Calculated properties

Within r2SCAN, V(Si)-mediated Sb(Si) diffusion in 3C-SiC (singly positive, unpaired electrons: 2) (remark: this method missed its lab check) is found to have a migration barrier (in all three dimensions) of 5.91 eV.

V(Hf)-mediated Ta(Hf) diffusion in monoclinic HfO2 (triply negative) was studied in RPA+ on r²SCAN's orbitals (remark: this method missed its lab check), where its migration barrier (along [0 0 1]) equals 3.56 eV.